Calculated properties

r2SCAN+U run on Ba2HoCu2CoO7 (space group Pmmm) (remark: 4f moments left out) finished: magnetic moment per atom = 0.0 μ_B/atom
r²SCAN run on Zr2Nb2Rh (space group I4/mmm), (001) surface finished: specific surface energy = 1.8 J/m^2
the study of adsorption in HSE06+D4 (starting from r2SCAN's structures) run on GeSc2Se(10-14) surface (space group R-3m, rhombohedral) finished: energy of adsorption of oxygen from D4-corrected HSE06 = -0.81 eV
r²SCAN run on olivine magnesium orthosilicate(121) surface finished: specific surface energy = 1.5 J/m^2
r²SCAN run on La4Zn2O (space group I4/mmm), (001) surface finished: non-dissociative CH4 adsorption energy with the r2SCAN functional = -0.16 eV
r²SCAN run on NbRhGe (space group Pnma) finished: heat of formation = -0.7 eV/atom
optB86b-vdW run on HNbTe2 (space group R3m, rhombohedral) finished: heat of formation = -0.5 eV/atom
r²SCAN run on ScGaO3 (space group C2/m), (100) surface, on: cation finished: E_ads(H2O) on a metal or metalloid ion = -0.71 eV, E_ads(NH3) on a metal or metalloid ion = -0.75 eV, E_ads(H2O) − E_ads(NH3) on a metal or metalloid ion = 0.04 eV